formula	symmetry	functional	formation energy from the elements [eV per atom]
Ta4Cu3PtAl8	Immm	PET-OMat-S (machine-learned potential)	-0.09